zero-bias junction of w-AlN(0001) with O-terminated IrO2(100) on both sides, 8 cation planes thick, rutile IrO2 strained to fit the film, single domain, at the interface that the polarization points toward; r2SCAN+rVV10 (remark: not checked against measurements; an electrode reconstructed; an interface reacted); areal density of contacts from the film's Al to the electrode's Ir 8.4 per nm²; shortest length of contacts from the film's Al to the electrode's Ir 2.46 Å; mean length of contacts from the film's Al to the electrode's Ir 2.76 Å